DFT results

V₂NAs (space group P6₃/mmc, #194), (11-20) face, film thickness 4.6 Å
functional: r2SCAN
work function: 4.5 eV

K₅H₄F (space group Immm, #71), (1 0 0) face, film thickness 7.8 Å
functional: MGGAC
ionization potential: 3.9 eV